Simulation summary

1. ZrCoAl<sub>5</sub> (space group P4/mmm, No. 123): PBEsol volumetric mass density 4.28 g/cm^3, electronic density of states at the Fermi level N(E<sub>F</sub>) 0.32 per eV per atom